- MnFeNi6 (space group Fm-3m): r2SCAN magnetization M 1.36 μB/atom
- ordered Na0.5Li1.5AgSb (space group P-4m2): Meep, on r2SCAN+rVV10 with the gap of HSE06 extinction ratio of the wire grid at 365 nm 49.3 dB, WGP transmission T (λ = 365 nm) 58 %
- Ti6Ni17Si7 (space group Fm-3m): r2SCAN electron velocity at the Fermi level 1.81 10⁵ m/s
- YSc3B8 (space group P6/mmm), spin-orbit: if heavy: r2SCAN lowest principal value of ρe-ph at 300 K from r2SCAN with any correction for spin-orbit interaction 10.06 uOhm cm, maximum-to-minimum directional resistivity ratio from r2SCAN with any spin-orbit coupling correction 1.30, phonon contribution to the electrical resistivity at 77 K (Ziman formula) 0.45 uOhm cm, temperature coefficient of the phonon-limited resistivity at 300 K (r2SCAN, with any spin-orbit correction) 0.527 % per K, Drude momentum relaxation time of electrons at 300 K in r2SCAN, with any spin-orbit coupling correction included 16.4 fs, plasma frequency (r2SCAN, with any SOC correction) 5.23 eV
- BaLaN4 (space group C2): Meep, on r2SCAN extinction ratio of the wire grid at 193 nm 6.3 dB, WGP transmission T (λ = 193 nm) 36 %
- Na2InIrS4 (space group R-3m): r2SCANh formation energy per atom -1.01 eV per atom
- RuBe3 (space group I4/mmm): r2SCAN V/N 9.3 A^3/atom
- Al4Si4C7 (space group P-3m1): HSE06 calculated bandgap energy 1.84 eV
- PaRuSiP7 (space group P-3): HSE06 calculated minimum direct band gap 1.04 eV
- RhPTe (space group P213): HSE06 calculated bandgap energy 1.26 eV
- Na2GeS3 (space group P21/c): r2SCAN V/N 23.4 A^3/atom
- FeTi4W2Si4N13 (space group P21/m): r2SCAN maximum local moment m_max 3.31 μ_B, magnetic polarization J 0.00 T, abs((N_↑ − N_↓)/(N_↑ + N_↓)) at EF 0.00 %, energy gain of the FM state over the most stable alternative spin configuration -24 meV per magnetic atom
- NaAu3Ga4S8 (space group C2): r2SCANh electronic dielectric constant 5.10, wavenumber of the lowest optical phonon at the Γ point 17 cm^-1, highest optical phonon frequency for q → 0 including the nonanalytic term 412 cm^-1
- LiZnGaSi3AsSe (space group R-3m): r2SCAN V/N 20.6 A^3/atom
- YSbO4 (space group C2/c), (12-1) surface: r2SCAN surface energy γ 1.02 J/m2
- Zn2W3O8 (space group P213): r2SCAN+U shear modulus μ 64 GPa, Young modulus 169 GPa